When Li3Ni2Zn8 in I-43m is calculated with RPBE (remark: +0.84 eV on another face), the energy of adsorption of H minus that of OH using the Hammer–Hansen–Nørskov revised PBE (RPBE) functional is 0.26 eV.

We ran RPBE on the platinum silver phosphide Pt3Ag2P in P4_332 (remark: −0.66 eV on another face) and found that its energy of adsorption of H minus that of OH using the Hammer–Hansen–Nørskov revised PBE (RPBE) functional is -0.12 eV.